{"compound": "Ba4SrIr intermetallic", "space_group": "#15", "method": "r2SCAN", "mean Bader basin volume (Ba) [Å³]": 47.3, "mean Bader basin volume (Sr) [Å³]": 82.0, "mean Bader basin volume (Ir) [Å³]": 47.6}
{"compound": "Pt2TiS6 (platinum titanium sulfide)", "space_group": "#12", "method": "r2SCAN+rVV10", "mean Bader basin volume (Pt) [Å³]": 15.5, "mean Bader basin volume (Ti) [Å³]": 8.7, "mean Bader basin volume (S) [Å³]": 23.1}
{"compound": "MnAu2Cl8 (manganese gold chloride)", "space_group": "#15", "method": "r2SCAN+U+rVV10", "mean Bader basin volume (Mn) [Å³]": 11.3, "mean Bader basin volume (Au) [Å³]": 19.4, "mean Bader basin volume (Cl) [Å³]": 28.3}
{"compound": "Pd9ZnIn2 intermetallic", "space_group": "#123", "method": "r2SCAN", "mean Bader basin volume (Pd) [Å³]": 16.2, "mean Bader basin volume (Zn) [Å³]": 11.3, "mean Bader basin volume (In) [Å³]": 14.5}
{"compound": "TeSe2", "space_group": "#12", "method": "r2SCAN+rVV10", "mean Bader basin volume (Te) [Å³]": 37.1, "mean Bader basin volume (Se) [Å³]": 29.6}
{"compound": "CdBiSb (cadmium bismuth antimonide)", "space_group": "#5", "method": "r2SCAN+rVV10", "mean Bader basin volume (Cd) [Å³]": 25.2, "mean Bader basin volume (Bi) [Å³]": 34.1, "mean Bader basin volume (Sb) [Å³]": 32.9}
{"compound": "ZrWCr intermetallic", "space_group": "#74", "method": "r2SCAN", "mean Bader basin volume (Zr) [Å³]": 14.6, "mean Bader basin volume (W) [Å³]": 22.1, "mean Bader basin volume (Cr) [Å³]": 14.7}
{"compound": "LaSn2Te4 (lanthanum tin telluride)", "space_group": "#63", "method": "r2SCAN+rVV10", "mean Bader basin volume (La) [Å³]": 24.4, "mean Bader basin volume (Sn) [Å³]": 23.7, "mean Bader basin volume (Te) [Å³]": 40.1}
{"compound": "Rb2Mg5P4", "space_group": "Cmcm", "method": "r2SCAN", "mean Bader basin volume (Rb) [Å³]": 26.5, "mean Bader basin volume (Mg) [Å³]": 6.8, "mean Bader basin volume (P) [Å³]": 42.7}
{"compound": "Ca4Sb2S", "space_group": "#139", "method": "r2SCAN+rVV10", "mean Bader basin volume (Ca) [Å³]": 15.6, "mean Bader basin volume (Sb) [Å³]": 61.6, "mean Bader basin volume (S) [Å³]": 28.3}
{"compound": "RbNpS3 (rubidium neptunium sulfide)", "space_group": "#221", "method": "r2SCAN+rVV10", "mean Bader basin volume (Rb) [Å³]": 27.6, "mean Bader basin volume (Np) [Å³]": 18.0, "mean Bader basin volume (S) [Å³]": 30.9}
{"compound": "NiCo3O8 (nickel cobalt oxide)", "space_group": "#12", "method": "r2SCAN+U", "mean Bader basin volume (Ni) [Å³]": 6.7, "mean Bader basin volume (Co) [Å³]": 6.7, "mean Bader basin volume (O) [Å³]": 11.9}
{"compound": "Ba3ZnIn intermetallic", "space_group": "#63", "method": "r2SCAN+rVV10", "mean Bader basin volume (Ba) [Å³]": 38.0, "mean Bader basin volume (Zn) [Å³]": 41.2, "mean Bader basin volume (In) [Å³]": 50.5}
{"compound": "Rb2GaF5 (rubidium gallium fluoride)", "space_group": "#123", "method": "r2SCAN", "mean Bader basin volume (Rb) [Å³]": 25.3, "mean Bader basin volume (Ga) [Å³]": 6.4, "mean Bader basin volume (F) [Å³]": 15.4}
{"compound": "TaNb12Rh3 intermetallic", "space_group": "#47", "method": "r2SCAN", "mean Bader basin volume (Ta) [Å³]": 20.1, "mean Bader basin volume (Nb) [Å³]": 16.1, "mean Bader basin volume (Rh) [Å³]": 21.6}
{"compound": "Ag2Ga10Sn", "space_group": "Fmmm", "method": "r2SCAN", "mean Bader basin volume (Ag) [Å³]": 18.6, "mean Bader basin volume (Ga) [Å³]": 18.4, "mean Bader basin volume (Sn) [Å³]": 27.5}
{"compound": "Ca2NpIr3", "space_group": "R-3m", "method": "r2SCAN", "mean Bader basin volume (Ca) [Å³]": 12.8, "mean Bader basin volume (Np) [Å³]": 19.6, "mean Bader basin volume (Ir) [Å³]": 24.4}
{"compound": "ZrTe2", "space_group": "C2/m", "method": "r2SCAN+rVV10", "mean Bader basin volume (Zr) [Å³]": 15.3, "mean Bader basin volume (Te) [Å³]": 32.4}
{"compound": "In2Ga8Al intermetallic", "space_group": "#123", "method": "r2SCAN", "mean Bader basin volume (In) [Å³]": 23.9, "mean Bader basin volume (Ga) [Å³]": 20.4, "mean Bader basin volume (Al) [Å³]": 12.4}
{"compound": "MnCu5In2 intermetallic", "space_group": "#123", "method": "r2SCAN", "mean Bader basin volume (Mn) [Å³]": 12.6, "mean Bader basin volume (Cu) [Å³]": 13.6, "mean Bader basin volume (In) [Å³]": 16.9}
{"compound": "Hf6In2Al", "space_group": "P-62m", "method": "r2SCAN", "mean Bader basin volume (Hf) [Å³]": 19.5, "mean Bader basin volume (In) [Å³]": 27.1, "mean Bader basin volume (Al) [Å³]": 21.8}
{"compound": "Sc6FeAs2 (scandium iron arsenide)", "space_group": "#189", "method": "r2SCAN", "mean Bader basin volume (Sc) [Å³]": 13.4, "mean Bader basin volume (Fe) [Å³]": 35.2, "mean Bader basin volume (As) [Å³]": 31.9}
{"compound": "La3Zn8 intermetallic", "space_group": "#71", "method": "r2SCAN", "mean Bader basin volume (La) [Å³]": 24.3, "mean Bader basin volume (Zn) [Å³]": 20.7}
{"compound": "C5H4O2N4", "space_group": "#2", "method": "r2SCAN+rVV10", "mean Bader basin volume (C) [Å³]": 6.7, "mean Bader basin volume (H) [Å³]": 3.9, "mean Bader basin volume (O) [Å³]": 17.3, "mean Bader basin volume (N) [Å³]": 13.2}